Computed values

formula, system, functional, remark, total energy referenced to the bulk monoclinic (P21/c) crystal and isolated H2O molecules at T = 0 K [meV per cation]
"slab model of the tetragonal Hf0.5Zr0.5O2 (001) surface (P42/nmc, free-standing, 2 cation layers)", "indexing cell: 3.6 × 3.6 × 5.2 Å, cation order: alternating Hf/Zr planes, H2O coverage: 2 per 26 Å² cell on each face", LDA on r2SCAN+rVV10 geometries, not checked against measurements; it may have no barrier to the lower form; only metastable, -305.2